First-principles data

With SevenNet-l3i5 (machine-learned potential), we obtain for SbSe₁₀Ta₃ (space group Pmm2) (remark: without LO-TO splitting) a highest phonon wavenumber at q = 0 (without LO–TO splitting) of 259 cm⁻¹.
With PET-MAD-S 1.6 (machine-learned potential), we obtain for NbRu₆Ta (space group P4/mmm) (remark: without LO-TO splitting) a highest phonon wavenumber at q = 0 (without LO–TO splitting) of 214 cm⁻¹.
Calculations on InN₅Sc₄ (space group R-3m) with PET-OMAD-S (machine-learned potential) (remark: without LO-TO splitting) yield a highest phonon wavenumber at q = 0 (without LO–TO splitting) of 640 cm⁻¹.
Calculations on Ca₃CdO₄ (space group P4/mmm) with SevenNet-l3i5 (machine-learned potential) (remark: without LO-TO splitting) yield a highest phonon wavenumber at q = 0 (without LO–TO splitting) of 465 cm⁻¹.
Calculations on Fe₃Mn (space group Cmmm) with SevenNet-0 (machine-learned potential) (remark: without LO-TO splitting) yield a highest phonon wavenumber at q = 0 (without LO–TO splitting) of 239 cm⁻¹.
With EAM (force field), we obtain for Ni₃PdPt₄ (space group P4mm) (remark: without LO-TO splitting) a highest phonon wavenumber at q = 0 (without LO–TO splitting) of 246 cm⁻¹.
Calculations on SnNbGe2 (space group P-4m2) with DFT-PBE (remark: without LO-TO splitting) yield a highest phonon wavenumber at q = 0 (without LO–TO splitting) of 262 cm⁻¹.
With PBE+D3(BJ), we obtain for PbZnSeTe (space group R3m) (remark: without LO-TO splitting) a highest phonon wavenumber at q = 0 (without LO–TO splitting) of 216 cm⁻¹.
With PBE+D3(BJ), we obtain for AlBr₄Cu (space group Cmmm) (remark: without LO-TO splitting) a highest phonon wavenumber at q = 0 (without LO–TO splitting) of 331 cm⁻¹.
Calculations on Li3NbS4 (space group P-43m) (+2.25% biaxial strain in the (001) plane) with DFT-PBE (remark: without LO-TO splitting) yield a highest phonon wavenumber at q = 0 (without LO–TO splitting) of 469 cm⁻¹.
In the lab, unstrained Ge (diamond, Fd-3m) shows a highest zone-centre phonon of 300.7 cm⁻¹ (single crystal, 298 K, Raman scattering). With GFN1-xTB (tight binding), we obtain for 4H-Ge (+1.2% biaxial strain in the (0001) plane) (remark: without LO-TO splitting) a highest phonon wavenumber at q = 0 (without LO–TO splitting) of 216 cm⁻¹.
Calculations on MgMnN₃Zn (space group Cc) with PET-OMat-S (machine-learned potential) (remark: without LO-TO splitting) yield a highest phonon wavenumber at q = 0 (without LO–TO splitting) of 766 cm⁻¹.